Computed values

According to r2SCAN meta-GGA, Nb₂VRh₅ (space group Pbam, no. 55) has a largest on-site spin moment (sphere-integrated) of 1.39 μ_B and an energy of the most stable non-altermagnetic spin configuration with respect to the most stable altermagnetic one of -14 meV per magnetic atom.